Simulation summary

GaCl in C2/m by LDA (remark: without LO-TO splitting) => ω_max(Γ) 314 1/cm
AlTlPAs in R3m by PET-OMAD-S (machine-learned potential) => average volume per atom 25 Å^3/atom
MgSiO3 in R3c by HSE (remark: doubtful: it includes the strain energy of another functional's geometry) => heat of formation -2.8 eV per atom [expt.: MgSiO3 (I): formation enthalpy -1548.9 kJ/mol (298.15 K, HF solution calorimetry)]
AuLa2Si3 in P-6m2 by GGA-PBEsol => heat of formation -0.8 eV per atom
IrRuMnNb in F-43m, +1% (111) biaxial strain, out-of-plane dimension fixed by GGA-PBEsol => density of states within about 0.2 eV of the Fermi energy 0.382 states/eV per atom, Fermi-surface average of vF 4.072 10⁵ m/s, spin polarisation of the electronic states near the Fermi level 28.22 %, largest local spin magnetic moment μ_spin 3.729 Bohr magnetons, ΔE vs. the undeformed cell 5.138 meV atom⁻¹, mean in-plane stress σ∥ (positive = tensile) 5.503 GPa
WPbBaO6 in P312 by r²SCAN => me* 0.48 m_0
AlCuMo in P4/nmm by r2SCAN+SOC => average volume per atom 14 Å^3/atom
InTi2Hf3 in Cmmm by BLYP (remark: doubtful: it includes the strain energy of another functional's geometry) => heat of formation 0.0 eV per atom